Cr2NiO6 (P42/mnm, #136) / r2SCAN / magnetization M 0.4 μB per atom
ThCaBaO4 (Pmc21, #26) / HSE06 / theoretical bandgap energy 4.8 eV
NbNi2Li3O6 (C2/m, #12) / r2SCAN+U / magnetization M 0.0 μB per atom
Bi3AuSr5 (P63/mcm, #193) / r2SCAN / volume 35 Å³/atom
Sc2RhSn6 (Cmmm) / r2SCAN / magnetization M 0.0 μB per atom
ThBaAt6 (R-3, #148) / r2SCAN / magnetization M 0.0 μB per atom
Al5Ni2Sc (I4/mmm, #139) / r2SCAN / bulk modulus B0 116 GPa
Na2O (Fm-3m) / evGW0 / theoretical bandgap energy 4.9 eV
TaTi2C2 (C2/m, #12) / PBE / volume 12 Å³/atom
Al4PtNi (I41/amd, #141) / r2SCAN / crystallographic density Dx 6.24 g/cm³ / E_compound − E_competing phases 55 meV per atom / cohesive energy per atom 4.82 eV per atom / DOS at EF 0.38 per eV per atom
PdBa8Te5O24 (R3m, #160) / r2SCAN / maximum atomic magnetic moment μ_max 1.15 μB / saturation magnetisation μ_0M_s 0.00 T
MnNaO3 (R-3, #148) / r2SCAN+U / crystallographic density Dx 3.74 g/cm³ / E_compound − E_competing phases 161 meV per atom / DOS at EF 0.46 per eV per atom
MoP2O7 (C2) / r2SCAN / ΔHf -2.2 eV per atom
Fe2UC2 (P-3m1, #164) / r2SCAN / maximum atomic magnetic moment μ_max 2.21 μB / saturation magnetisation μ_0M_s 0.00 T / absolute spin polarisation at the Fermi level 0.0 %
Na3SbTe4 (P-43m, #215) / r2SCAN+rVV10 / theoretical Eg (direct) 1.61 eV
AuTlI2 (I4/mcm, #140) / r2SCAN+rVV10 / G 7 GPa / elastic modulus 18 GPa
Os2SrSi2 (I4/mmm, #139), no spin / r2SCAN / volume 18 Å³/atom
lithium tetraborate (C2, #5) / r2SCAN / ΔHf -2.5 eV per atom; vs measured: Li2B4O7 (I41cd): formation enthalpy -804 kcal/mol, or -2.68 eV/atom (298 K)
CoKO2 (R-3c, #167) / r2SCAN+U / ΔHf -1.3 eV per atom
SnIrZrLi (P63mc, #186) / r2SCAN / magnetization M 0.0 μB per atom
La2GeAs (Cmcm) / r2SCAN+rVV10 / magnetization M 0.0 μB per atom
MgHSI (P63mc, #186) / r2SCAN+rVV10 / magnetization M 0.0 μB per atom
AlWCl8 (Cmcm) / r2SCAN+U+rVV10 / ΔHf -1.3 eV per atom
Ir2B3 (Cm, #8), no spin / r2SCAN / bulk modulus B0 275 GPa